Computed values

Within HSEsol, Sc23SbTe12S24 (Pmm2) is found to have a theoretical electronic band gap of 1.57 eV.